DFT results

[HSE06 hybrid DFT] N₂STh₂ (space group P3̄m1): calculated band gap Eg = 2.40 eV